Q: What does RPA@r²SCAN give for trigonal GeTeSe in #156 (remark: doubtful: it includes the strain energy of another functional's geometry)?
A: The ΔE_mix vs. P-3m1 GeTe2 and P-3m1 GeSe2 is 93.56 meV atom⁻¹.